Calculated properties

Ge5 Si3 (P-43m, #215) by DFT (PBEsol) (remark: doubtful) → alloy formation energy referenced to the Fd-3m phases of silicon and germanium 20.66 meV/atom
zinc-blende SiGe (F-43m, #216) by DFT (PBEsol) (remark: doubtful) → alloy formation energy referenced to the Fd-3m phases of silicon and germanium 25.40 meV/atom